Calculated properties

low-density amorphous structure of InGaZnO$_4$ at 5.24 grams per cubic centimetre, O atom (bonded to 3 In and 1 Zn; 3.44 Å from the defect) at an O vacancy (charge +2; the missing O was bonded to 1 In, 1 Ga and 1 Zn; nearest metals In at 2.2 Å, Zn at 2.2 Å, Ga at 2.8 Å, Zn at 3.1 Å and In at 3.5 Å) by HSE06 on r2SCAN geometries (remark: such values missed their lab check; a learned potential made the glass; includes a lasting rearrangement of the glass) -> oxygen-17 quadrupolar coupling C_Q 3.94 MHz